DFT results

HSE06-D3(BJ)//r2SCAN+rVV10 run on GaF3(01-12) plus one GaF3 unit, reaction Ga(OCH3)* + F* + CH3OH(g) → Ga(OCH3)2* + HF(g) at the added Ga atom (originally bonded to 6 F), 2.01 nm² cell (remark: not checked against measurements; a state may be metastable) finished: reaction energy ΔE for taking up the ligand = -0.22 eV